Simulation summary

[DFT-r2SCAN] an extra Ga atom in amorphous Mo2C, relaxed from the largest voids, mean over sites (remark: a learned potential made the glass): electrons lost by Ga at the lowest-barrier hop's transition state (Bader analysis) = 0.01 e, Bader volume of Ga at the saddle point of the lowest-barrier hop = 12.5 Å³, magnetic moment of Ga at the saddle point of the jump with the lowest migration barrier = 0 Bohr magnetons, shortest interatomic distance to Ga at the saddle point of the minimum-barrier jump = 2.12 Å
[HSE06 (relaxed in HSE06)] interstitial O in amorphous In-Ga-Zn oxide (In:Ga:Zn = 4:2:3) (remark: a learned potential made the glass; not checked against measurements, and a related check on crystals missed): σ[ε(-1/-2)], site-to-site = 0.22 eV, SD over sites of the (-1/-2) CTL above the VBM = 0.24 eV
[r2SCAN+rVV10] hydroxylated hexagonal La2O3(0001), with 10.0 OH per nm², etch step *La + *OH + HF(g) → *La-F + H2O(g) (HF turning OH into H2O), supercell cross-section 1.20 nm² (remark: the saddle covers only a later part of the step; the surface has many forms, and lower ones may exist; the surface is metastable, as it has a lower form; so low a frequency is only rough): lower bound on the imaginary frequency of the transition state = 98 cm-1
[PBEsol on HSE06 geometries] SiO2/Al0.25Ga0.75N (polar faces), Ga dangling bond (backed by three N) (charge 0; spin moment 1 μB; 0.5 Å into the Al0.25Ga0.75N from the interface at the metal face (0001) of Al0.25Ga0.75N; nearest its centre are Ga at 0.0 Å, N at 2.0 Å and N at 2.0 Å) in a stack (remark: atoms' shifts narrowly missed their lab check; one small model of the interface): mean defect-induced chemical shift of the gallium 2p binding energy (initial state, 2 atoms, lower-valued of 2 environments at 3.3 Å from the defect centre) = -0.02 eV, defect-induced Ga 2p core-level binding energy shift (initial-state approximation, mean of 3 atoms at 3.3 Å from the defect centre, higher-valued of 2 groups there) = 0.03 eV, defect-induced N 1s core-level binding-energy shift without final-state effects, for an individual atom 3.4 Å from the defect centre = 0.02 eV, defect-induced O 1s core-level binding-energy shift without final-state effects, for an individual atom 3.4 Å from the defect centre = 0.04 eV, defect-induced Si 2p core-level binding-energy shift without final-state effects, for an individual atom 3.4 Å from the defect centre = 0.06 eV
[rev-vdW-DF2] transfer of one iodine atom from AlI3* to the surface, leaving AlI2*, on Al/Rh-terminated RhAl(110) with Rh preadsorbed at an areal density of 15.8 nm⁻², cell cross-section 1.01 nm^2 (remark: this method missed its lab check on clean surfaces' barriers; the surface itself rearranges; a bond is so stretched that an adsorbate may be little more than its pieces; an adsorbed state may be short-lived; it may split as it lands; a ligand has nearly left the adsorbed molecule): activation energy (Ea) relative to the adsorbed reactant state = 0.29 eV
[r2SCAN ΔSCF on r2SCAN+rVV10 geometries] Si(111), with one Cl on each top Si atom, surface Si atom (bonded to 3 Si, and to C of the adsorbate; 2.0 Å below the adsorbate-free surface's top heavy atom) beside reacted CF2 (turned into CClF2 (with Cl from the slab, on Si)), coverage 0.87 per nm² (remark: other products may be lower): Si 2p3/2 binding energy (referenced to the vacuum level of the adsorbate-free surface, calibrated to one measured line) = 105.39 eV, EB(Si 2p3/2) − EB(substrate Si 2p3/2) = 0.32 eV, initial-state Si 2p3/2 chemical shift referenced to the substrate signal = 0.11 eV, final-state contribution to the Si 2p3/2 core-level shift relative to the substrate peak = 0.21 eV
[rev-vdW-DF2] the reaction Ru(acac)2(CO)2(g) + Al(CH3)3(g) → RuAl(s) + 9/4 CHCCCH(g) + 6 CO(g) + 37/4 H2(g), acac: acetylacetonate (remark: this method missed its lab check, putting depositions too far uphill): ΔE_elec of reaction = 18.75 eV, ΔrG at 200 °C, pi = 1 bar for every gas = 6.23 eV, ΔrG at 300 °C, pi = 1 bar for every gas = 4.11 eV, ΔrG at 400 °C, pi = 1 bar for every gas = 1.97 eV
[HSE06-D3(BJ)//r2SCAN+rVV10] (110) MgF2, ligand transfer F* + SiCl(CH3)3 → Cl* + SiF(CH3)3, which hands Cl to a top Mg atom (originally bonded to 5 F), 1.58 nm^2 surface supercell (remark: not checked against measurements; the ligand ends on another atom): energy of the separated products relative to the separated reactants = -0.07 eV, ΔE_des of the gaseous product = 0.67 eV
[LAK on r2SCAN geometries] a-GaZnO (Ga:Zn = 2:1), Zn atom (bonded to 4 O at 1.89 to 2.02 Å), pristine, quenched model 3 (remark: such values missed their lab check; a learned potential made the glass): C_Q (e²qQ/h) of ⁶⁷Zn = 18.2 MHz
[LAK on r2SCAN geometries] non-crystalline In–Ga–Zn oxide with [In]:[Ga]:[Zn] = 1:4:1, O atom (neighbours Ga at 1.85 Å (which has 4 O), Ga at 1.90 Å (5 O), In at 2.12 Å (6 O); 3.77 Å from the defect) at an O vacancy (charge +2; the missing O was bonded to 2 Ga and 1 Zn; nearest metals Zn at 2.0 Å, Ga at 2.4 Å, Ga at 3.0 Å, Zn at 3.5 Å and In at 3.6 Å) (remark: such values missed their lab check; a learned potential made the glass): C_Q(¹⁷O) = 4.72 MHz, electric-field-gradient (EFG) asymmetry η = 0.38
[PBEsol on rescaled r2SCAN geometries] TiTaN2 in I4_1/amd, O_i, most stable site, O next to 2 Ti and 2 Ta and 4 N, O taken from H2O with release of H2 (remark: not checked against measurements; the real crystal is probably full of vacancies, unlike this ideal one): solution energy E_sol excluding zero-point energy = 4.03 eV, solution energy E_sol with r²SCAN ZPE = 3.85 eV
[PBEsol + Kubo-Greenwood] amorphous Ni45Al30O25, melt-quenched, begun with parallel moments, atoms at rest (remark: this method missed its lab check on glasses; its elements have begun to separate, so it may depend on the cell's size; a learned potential made the glass): residual resistivity of the spin channel parallel to the starting moments = 430 μΩ cm, spin-down residual resistivity, down being antiparallel to the initial moments = 480 μΩ cm